compound & space group & case & functional & remark & equilibrium Ea for Zr-vacancy-assisted diffusion from the ground-state site, Zr-rich [eV] & activation energy for Zr-vacancy-mediated diffusion at equilibrium under B-rich conditions, referenced to the most stable site [eV] \\
\hline
hexagonal zirconium diboride & No. 191 & Fe dissolved, Δμi ≤ 0 and vacancy E_f ≥ 0 as the only bounds on the rich limits, no limits from other compounds & RPBE on r2SCAN geometries & the same calculation in r2SCAN missed its lab check; may not be converged with the cell's size; this route is in doubt & 10.86 & 6.53 \\